Computed values

Compound & Space group & Case & Method & Remark & Electronic DOS in a window of about ±0.2 eV centered on the Fermi energy [states/eV per atom] \\
\hline
AgCuAu$_{2}$Sn$_{2}$ intermetallic & Immm & (001) surface plane, 6.8 Å film & DFT (LDA) & doubtful & 0.410 \\
BaMgAg intermetallic & Pnma & (001) surface plane, 13.5 Å film & rev-vdW-DF2 & - & 0.693 \\
Mg$_{4}$In$_{3}$Ga$_{2}$ intermetallic & - & thin (110)-oriented layer, about 8 Å thick (on the ordered crystal's own axes), with Cd for the outermost In & DFT (r2SCAN) & - & 0.358 \\
PtAuCuIn intermetallic & I$\bar{4}$m2 & (100) surface plane, 8.0 Å film & DFT-PBEsol & - & 0.372 \\